Simulation summary

- amorphous form of InGaZnO4, O atom (bonded to 1 In and 2 Ga; 2.71 Å from the defect) at interstitial H (charge -1; as a hydroxyl; nearest metals Ga at 2.2 Å, Zn at 2.4 Å, Ga at 2.4 Å, In at 2.9 Å and Ga at 3.0 Å): LAK on r2SCAN geometries (remark: such values missed their lab check; a learned potential made the glass; metals trap two of the electrons, and in HSE06 such forms are almost never as stable as charge +1; includes a lasting rearrangement of the glass) ¹⁷O quadrupole coupling C_Q (eQV_zz/h) 4.06 MHz